Calculated properties

1. the reaction AlH2(Me-amd)* → AlH2* + Me-amd* on Ru(0001), Me-amd: N,N'-dimethylacetamidinate: RPBE//rev-vdW-DF2 forward barrier Ea,fwd, referenced to the adsorbed reactant 1.36 eV, transition-state energy referenced to the vapour-phase reactant -1.26 eV
2. the reaction cyclo[C(CCH2)CHCH(O)CHCHCH]* → cyclo[C(CCH)CHCH(O)CHCHCH]* + H* on Mo(111): r²SCAN+rVV10//rev-vdW-DF2 (remark: the same calculation in rev-vdW-DF2 missed its lab check) forward barrier Ea,fwd, referenced to the adsorbed reactant 0.37 eV